First-principles data

| crystal | symmetry | method | result |
|---|---|---|---|
| tetragonal SrBiSe2F | P4/nmm | HSE06+D3 | heat of formation -1.92 eV per atom |
| Ra2CdBi2 | Ibam | r²SCAN+rVV10 | bulk modulus 30 GPa |
| monoclinic ordered FeSe0.5S1.5 | P2_1 | hybrid DFT (HSE06) | calculated band gap 1.92 eV |
| CdVAsO6 | Cm | r²SCAN+rVV10 | heat of formation -1.82 eV per atom |
| monoclinic NbI3 | C2/m | r²SCAN+D4 | atomic volume 35.7 Å³/atom |
| triclinic HgAuF4 | P-1 | DFT (r2SCAN) | atomic volume 17.5 Å³/atom |
| cubic K2LiLuF6 | Fm-3m | hybrid DFT (HSE06) | calculated band gap 9.10 eV |
| monoclinic Ra2LaTaO6 | C2/m | hybrid DFT (HSE06) | calculated direct band gap 5.03 eV |
| monoclinic Cs2FeO4 | P2_1/m | DFT-PBE | ρ_calc 3.55 g/cm3; energy relative to the most stable decomposition products -190 meV per atom; cohesive energy 4.17 eV per atom |
| Mn4NCl5 | P31m | r²SCAN+U | maximum on-site magnetic moment 3.97 μB; magnetization 0.00 T; energetic preference for ferromagnetism over the lowest-lying alternative ordering -96 meV per magnetic atom |
| trigonal CsGa27Ge25Te26 | P3 | r²SCAN+rVV10 | bulk modulus 15 GPa |
| BiCuTeBr2 | P-3m1 | HSEsol | calculated band gap 1.55 eV |